Computed values

amorphous Si3N4 surface with 4.3 NH2 and 4.3 NH groups per nm², surface N atom (bonded to 2 H and 2 Si; donating an H bond to O; 1.0 Å below the adsorbate-free surface's top heavy atom) beside reacted hexafluoroacetylacetone (enol) (split into C5HF6O2 (with no bond to the surface) and H (on N)), adsorbed at a surface density of 0.86 × 10¹⁴ per cm² | PBEsol ΔSCF on r2SCAN+rVV10 geometries (remark: its lab check passed, but had no case like this; one small patch, and a learned potential made the glass; the surface is metastable, as it has a lower form; other products may be lower) | EB(N 1s) (adsorbate-free surface E_vac = 0, calibrated to one experimental line) 403.25 eV | ΔBE(N 1s) vs. the substrate peak 2.08 eV
α-cristobalite SiO2(101) with 4.9 single silanols per nm², N atom (in C8H19HfN2; bonded to 2 C and Hf; accepting an H bond from O) of the adsorbed product of the step O-Hf(NEt2)3* → O-Hf(NEt2)(NEtCHMe)* + HNEt2 (earlier: Hf(NEt2)4 binds at O-H and loses NEt2 as HNEt2), coverage 0.61 per nm² | HSE06 ΔSCF on r2SCAN+rVV10 geometries (remark: its lab check passed, but had no case like this; the product may have lower forms) | EB(N 1s) (adsorbate-free surface E_vac = 0, calibrated to one experimental line) 403.02 eV